gamma-trititanium pentoxide, Ru atom occupying a Ti lattice site ($\mathrm{Ru_{Ti}}$) (site 2 of 2), 1-in-12 replacement
functional: r2SCAN
energy of substitution: 4.62 eV

Cs$_5$HF$_4$ (I4/m, tetragonal), neutral Cs vacancy ($\mathrm{V_{Cs}}$) (next to 4 F and 2 H), 30-atom cell, chemical potentials of the pure elements
functional: r2SCAN
formation enthalpy: 3.26 eV

ScGaAlN3 (P3m1)
functional: r2SCAN
calculated widest DOS gap near the Fermi level E$_F$: 1.749 eV
calculated HOMO-LUMO gap: 1.749 eV

Zr$_2$NiS$_4$ (Cm, monoclinic), neutral Ni on the S site ($\mathrm{Ni_{S}}$) (site 2 of 4), 35-atom cell, chemical potentials of the pure elements
functional: HSE06
formation enthalpy: 3.87 eV

PdNiGe$_2$ (P2$_1$/m, monoclinic)
functional: MACE-MPA-0 (machine-learned potential)
ΔE$_f$: -0.37 eV atom⁻¹

Y$_3$Au$_2$Ag$_3$ (P$\bar{6}$2m, hexagonal), (10$\bar{1}$0) surface plane, 12.8-Å-thick slab
functional: TM
work function φ: 3.55 eV

VNi$_5$ (C2/m, monoclinic)
functional: PBEsol
lowest optical phonon frequency at Γ (imaginary shown as negative): 183.1 cm^-1

BaTiNiP2 (I-4m2), neutral Ni-on-Ti antisite, 25-atom cell
functional: HSE06
calculated widest DOS gap near the Fermi level E$_F$: 0.481 eV
calculated HOMO-LUMO gap: 0.481 eV
M$_{tot}$ per cell: 4 μB
maximum local spin moment: 0.816 μB

Cd2Zn5S7 (R3m), N substituting for S (site 5 of 7), 1 in 21
functional: PBEsol
remark: doubtful: the moment doesn't fit the electron count, so bands are partly filled on this k-mesh
M$_{tot}$ per cell: 0.582 μB
maximum local spin moment: 0.087 μB

Sc$_2$Co$_2$Si (Immm, orthorhombic), (100) surface plane, 3.8-Å-thick slab
functional: HISS
calculated bandgap energy: 0.00 eV

HgZn$_4$S$_2$Te$_3$ (Cm, monoclinic), (010) surface plane, 4.1-Å-thick slab
functional: HISS+SOC
calculated min. direct gap: 3.353 eV

Mg$_3$HgSe$_4$ (Cm, monoclinic)
functional: HSE06
V/N: 27.1 Å³/atom